| Formula | Theory | Remark | Terrace site-to-site jump frequency per path at 25 °C [s⁻¹] | Terrace site-to-site jump frequency per path at 100 °C [s⁻¹] | Terrace site-to-site jump frequency per path at 250 °C [s⁻¹] | Terrace site-to-site jump frequency per path at 400 °C [s⁻¹] |
|---|---|---|---|---|---|---|
| Cr monomer at an A step (square microfacet) on Al(111) | transition-state theory on RPBE with r2SCAN+rVV10's prefactor | the same calculation in r2SCAN+rVV10 missed its lab check on barriers; only a scale, as the barrier is under 3 kT | 1.3e+12 | 1.4e+12 | 1.6e+12 | 1.7e+12 |